MnFe3Al4(0 0 1) surface [P4/mmm] by r2SCAN => specific surface energy 2.23 J/m2
Nb3N [Pnma], reaction: release_N2 by the RPA on a reaction (on r2SCAN's orbitals, with some energies from r2SCAN) (remark: from its rivals) => energy required to liberate one N2 molecule at the RPA level 5.85 eV per molecule
Gd3AlO [Pm-3m] by r2SCAN+rVV10 => max. atomic moment 7.01 μ_B, magnetisation μ_0M 0.00 T, Fermi-level spin polarization magnitude 0.00 %, magnetic energy difference ΔE = E_other − E_FM (lowest-energy other order) -19 meV per magnetic atom
Zr2AgIn [P4/mmm] by r2SCAN => formation energy from the elements -0.22 eV/atom